Calculated properties

dissociation of adsorbed Si₂H₆ into adsorbed SiH₃SiH₂ and H on the I-covered, Si-terminated NbSi₂(10-12) surface (5.2 I nm⁻²), 1.53 nm² cell; rev-vdW-DF2 (remark: this method missed its lab check on clean surfaces' barriers; the surface itself rearranges; an adsorbed state may be short-lived; the layer rearranges into a higher form than its reference, and a lower one may exist; no saddle, as the path falls straight to the products; the top lies below the separated reactants or products); energy barrier of the proposed pathway from the adsorbed reactant: -0.03 eV